Relaxed structures from a DFT study of these cases:
- Mg in place of one Si atom in the top plane of the Si/Ti-terminated TiSi(210) surface; axes b < c < a
- Mg in place of one Si atom 0.7 Å below the Si/Ti-terminated TiSi(210) surface; axes b < c < a
- Mg in place of one Si atom 3.4 Å below the Si/Ti-terminated TiSi(210) surface; axes b < c < a
- Mg in place of one Si atom 5.0 Å below the Si/Ti-terminated TiSi(210) surface; axes b < c < a

They can include metastable forms, forms that only their symmetry keeps from distorting, and reference structures, such as a clean host or a free molecule. Many lattices were held, and may come from another functional. Learned potentials proposed many of the starting structures, and made any amorphous part.

A slab (1 Mg, 39 Si and 40 Ti atoms), relaxed in rev-vdW-DF2 with the first 24 atoms held:
80
Lattice="10.9641 0 0 -4.5495 8.8918 0 0 0 24" pbc="T T F"
Si 2.249 3.132 5.5
Si 7.063 4.437 5.5
Si -0.026 7.578 5.5
Si 4.788 8.883 5.5
Ti 0.701 1.08 5.642
Ti 4.493 4.382 5.642
Ti -1.574 5.526 5.642
Ti 2.218 8.828 5.642
Ti 3.853 1.25 6.136
Ti 8.75 2.393 6.136
Ti 1.578 5.696 6.136
Ti 6.475 6.839 6.136
Si 6.18 2.338 6.278
Si 0.03 3.644 6.278
Si 3.905 6.785 6.278
Si -2.245 8.089 6.278
Si -0.157 1.901 7.926
Si 4.657 3.206 7.926
Si -2.432 6.347 7.926
Si 2.382 7.652 7.926
Ti 2.087 3.151 8.068
Ti 6.984 4.295 8.068
Ti -0.188 7.597 8.068
Ti 4.709 8.741 8.068
Ti 1.442 0.03 8.576
Ti 6.348 1.151 8.582
Ti -0.832 4.477 8.571
Ti 4.076 5.598 8.572
Si 3.77 1.111 8.702
Si 8.591 2.406 8.695
Si 1.496 5.559 8.695
Si 6.316 6.855 8.698
Si 8.406 0.679 10.369
Si 2.264 1.978 10.371
Si 6.133 5.125 10.36
Si -0.012 6.426 10.364
Ti -0.315 1.919 10.495
Ti 4.59 3.066 10.493
Ti -2.589 6.368 10.49
Ti 2.31 7.514 10.494
Ti 7.749 3.244 10.961
Ti 1.682 4.389 10.967
Ti 5.473 7.685 10.976
Ti -0.593 8.835 10.987
Si -0.885 4.327 11.133
Si 3.923 5.638 11.142
Si -3.16 8.77 11.146
Si 6.194 1.203 11.164
Si 3.753 3.871 12.748
Si -2.411 5.22 12.749
Si -0.139 0.768 12.758
Si 1.481 8.319 12.759
Ti 8.246 0.713 12.966
Ti 2.195 1.812 12.969
Ti 5.969 5.163 12.953
Ti -0.081 6.265 12.953
Ti -0.743 3.158 13.428
Ti 3.072 6.439 13.442
Ti -2.996 7.605 13.445
Ti 5.343 1.992 13.488
Si 7.633 3.162 13.515
Si 1.541 4.342 13.531
Si 5.371 7.597 13.555
Si -0.71 8.793 13.571
Ti 3.589 3.963 15.241
Ti -0.188 0.644 15.269
Ti -2.481 5.071 15.252
Ti 1.345 8.303 15.263
Si 6.181 3.869 15.375
Si -0.97 7.158 15.446
Si 1.338 2.741 15.457
Si 3.925 8.358 15.464
Ti 7.968 1.917 15.623
Ti 2.848 0.765 15.674
Ti 0.69 5.283 15.675
Ti 5.599 6.317 15.687
Si -0.896 3.204 16.103
Si 2.974 6.282 16.12
Si -3.227 7.601 16.114
Mg 5.236 1.856 16.836

A slab (1 Mg, 39 Si and 40 Ti atoms), relaxed in rev-vdW-DF2 with the first 24 atoms held:
80
Lattice="10.9641 0 0 -4.5495 8.8918 0 0 0 24" pbc="T T F"
Si 2.249 3.132 5.5
Si 7.063 4.437 5.5
Si -0.026 7.578 5.5
Si 4.788 8.883 5.5
Ti 0.701 1.08 5.642
Ti 4.493 4.382 5.642
Ti -1.574 5.526 5.642
Ti 2.218 8.828 5.642
Ti 3.853 1.25 6.136
Ti 8.75 2.393 6.136
Ti 1.578 5.696 6.136
Ti 6.475 6.839 6.136
Si 6.18 2.338 6.278
Si 0.03 3.644 6.278
Si 3.905 6.785 6.278
Si -2.245 8.089 6.278
Si -0.157 1.901 7.926
Si 4.657 3.206 7.926
Si -2.432 6.347 7.926
Si 2.382 7.652 7.926
Ti 2.087 3.151 8.068
Ti 6.984 4.295 8.068
Ti -0.188 7.597 8.068
Ti 4.709 8.741 8.068
Ti 1.443 0.028 8.576
Ti 6.353 1.151 8.572
Ti -0.831 4.476 8.578
Ti 4.077 5.596 8.57
Si 3.772 1.111 8.697
Si 8.592 2.41 8.7
Si 1.496 5.56 8.693
Si 6.317 6.853 8.698
Si 8.413 0.682 10.366
Si 2.266 1.973 10.365
Si 6.137 5.124 10.366
Si -0.006 6.427 10.369
Ti -0.312 1.927 10.494
Ti 4.589 3.064 10.488
Ti -2.589 6.363 10.496
Ti 2.318 7.514 10.492
Ti 7.752 3.248 10.981
Ti 1.687 4.382 10.955
Ti 5.473 7.687 10.971
Ti -0.588 8.837 10.98
Si 6.204 1.202 11.139
Si -0.884 4.335 11.148
Si 3.926 5.638 11.14
Si -3.156 8.764 11.146
Si 3.762 3.872 12.75
Si -0.137 0.769 12.754
Si -2.389 5.251 12.791
Si 1.476 8.333 12.752
Ti -0.045 6.261 12.939
Ti 8.237 0.731 12.962
Ti 2.211 1.801 12.953
Ti 5.972 5.168 12.956
Ti 5.351 1.997 13.433
Ti -0.731 3.155 13.429
Ti 3.06 6.442 13.435
Si 1.558 4.32 13.51
Ti -3.027 7.615 13.455
Si 5.35 7.608 13.54
Si 7.648 3.181 13.556
Si -0.715 8.729 13.573
Ti -0.234 0.662 15.266
Ti 3.615 3.889 15.264
Ti -2.458 5.163 15.305
Ti 1.332 8.303 15.266
Si 1.316 2.725 15.431
Si 6.211 3.92 15.443
Si 3.9 8.365 15.429
Ti 2.922 0.794 15.64
Ti 0.738 5.272 15.623
Ti 7.881 1.911 15.691
Ti 5.595 6.366 15.683
Si 5.245 1.791 16.094
Si -0.924 3.238 16.092
Si 3.002 6.258 16.104
Si -3.244 7.672 16.117
Mg -0.823 7.215 17.023

A slab (1 Mg, 39 Si and 40 Ti atoms), relaxed in rev-vdW-DF2 with the first 24 atoms held:
80
Lattice="10.9641 0 0 -4.5495 8.8918 0 0 0 24" pbc="T T F"
Si 2.249 3.132 5.5
Si 7.063 4.437 5.5
Si -0.026 7.578 5.5
Si 4.788 8.883 5.5
Ti 0.701 1.08 5.642
Ti 4.493 4.382 5.642
Ti -1.574 5.526 5.642
Ti 2.218 8.828 5.642
Ti 3.853 1.25 6.136
Ti 8.75 2.393 6.136
Ti 1.578 5.696 6.136
Ti 6.475 6.839 6.136
Si 6.18 2.338 6.278
Si 0.03 3.644 6.278
Si 3.905 6.785 6.278
Si -2.245 8.089 6.278
Si -0.157 1.901 7.926
Si 4.657 3.206 7.926
Si -2.432 6.347 7.926
Si 2.382 7.652 7.926
Ti 2.087 3.151 8.068
Ti 6.984 4.295 8.068
Ti -0.188 7.597 8.068
Ti 4.709 8.741 8.068
Ti 1.443 0.027 8.586
Ti 6.356 1.151 8.582
Ti -0.824 4.48 8.581
Ti 4.081 5.594 8.579
Si 3.775 1.115 8.705
Si 8.595 2.409 8.701
Si 1.502 5.563 8.699
Si 6.315 6.843 8.709
Si 8.414 0.682 10.376
Si 2.266 1.979 10.373
Si 6.191 5.129 10.433
Ti -2.563 6.414 10.395
Si -0.006 6.421 10.375
Ti -0.307 1.931 10.489
Ti 4.593 3.08 10.494
Ti 2.317 7.514 10.499
Ti 7.757 3.212 10.978
Ti 1.683 4.393 10.975
Ti 5.476 7.69 10.989
Ti -0.592 8.833 10.988
Si 3.934 5.633 11.147
Si 6.192 1.202 11.154
Si -0.889 4.341 11.173
Si -3.168 8.778 11.165
Si -0.174 0.798 12.76
Si 3.721 3.855 12.759
Mg -2.466 5.377 12.806
Si 1.501 8.345 12.771
Ti 8.228 0.731 12.978
Ti 2.178 1.809 12.972
Ti 5.848 5.138 13.026
Ti 0.039 6.299 12.965
Ti 3.061 6.437 13.446
Ti 5.345 2.012 13.473
Ti -0.727 3.144 13.487
Si 7.637 3.185 13.592
Si 1.547 4.328 13.558
Si 5.345 7.615 13.556
Ti -3.052 7.816 13.567
Si -0.702 8.807 13.561
Ti -0.195 0.64 15.285
Ti 3.606 3.91 15.28
Ti 1.326 8.356 15.285
Si -0.985 7.156 15.395
Si 3.912 8.366 15.45
Si 1.323 2.725 15.47
Si 6.185 3.91 15.489
Ti -2.486 5.056 15.45
Ti 2.959 0.823 15.724
Ti 7.879 1.91 15.735
Ti 0.67 5.274 15.69
Ti 5.624 6.368 15.7
Si 5.252 1.829 16.149
Si 2.981 6.278 16.116
Si -0.91 3.173 16.172
Si -3.193 7.662 16.212

A slab (1 Mg, 39 Si and 40 Ti atoms), relaxed in rev-vdW-DF2 with the first 24 atoms held:
80
Lattice="10.9641 0 0 -4.5495 8.8918 0 0 0 24" pbc="T T F"
Si 2.249 3.132 5.5
Si 7.063 4.437 5.5
Si -0.026 7.578 5.5
Si 4.788 8.883 5.5
Ti 0.701 1.08 5.642
Ti 4.493 4.382 5.642
Ti -1.574 5.526 5.642
Ti 2.218 8.828 5.642
Ti 3.853 1.25 6.136
Ti 8.75 2.393 6.136
Ti 1.578 5.696 6.136
Ti 6.475 6.839 6.136
Si 6.18 2.338 6.278
Si 0.03 3.644 6.278
Si 3.905 6.785 6.278
Si -2.245 8.089 6.278
Si -0.157 1.901 7.926
Si 4.657 3.206 7.926
Si -2.432 6.347 7.926
Si 2.382 7.652 7.926
Ti 2.087 3.151 8.068
Ti 6.984 4.295 8.068
Ti -0.188 7.597 8.068
Ti 4.709 8.741 8.068
Ti 4.101 5.591 8.486
Ti 1.452 0.028 8.58
Ti 6.349 1.157 8.592
Ti -0.819 4.482 8.576
Si 3.774 1.115 8.7
Si 8.596 2.415 8.708
Si 1.531 5.563 8.748
Si 6.32 6.852 8.699
Si 8.399 0.69 10.375
Si 2.266 1.968 10.372
Si 6.102 5.137 10.368
Si -0.047 6.407 10.372
Ti 2.162 7.656 10.44
Ti -0.312 1.914 10.509
Ti 4.584 3.048 10.503
Ti -2.604 6.365 10.501
Ti 5.555 7.766 10.949
Ti 7.737 3.253 10.979
Ti 1.575 4.316 11.003
Ti -0.58 8.837 10.984
Si 6.191 1.231 11.184
Si -0.924 4.31 11.152
Mg 3.818 5.772 11.161
Si -3.133 8.777 11.162
Si -0.15 0.748 12.779
Si 3.728 3.879 12.78
Si -2.425 5.216 12.775
Si 1.468 8.326 12.782
Ti 8.231 0.709 12.972
Ti 2.18 1.809 12.987
Ti 5.976 5.133 13.004
Ti -0.084 6.254 12.975
Ti 5.324 1.997 13.487
Ti -0.743 3.143 13.461
Ti -3.026 7.602 13.466
Si 5.323 7.552 13.506
Si 7.628 3.146 13.56
Si 1.534 4.332 13.572
Ti 3.007 6.447 13.622
Si -0.738 8.784 13.564
Ti -0.202 0.622 15.287
Ti 3.595 3.91 15.313
Ti -2.475 5.074 15.286
Ti 1.329 8.352 15.3
Si 1.311 2.716 15.468
Si 6.185 3.915 15.466
Si -0.958 7.164 15.463
Si 3.916 8.356 15.46
Ti 2.954 0.822 15.714
Ti 7.878 1.904 15.71
Ti 0.684 5.268 15.725
Ti 5.61 6.364 15.704
Si 5.254 1.827 16.147
Si -0.929 3.18 16.131
Si -3.194 7.631 16.132
Si 2.981 6.277 16.221
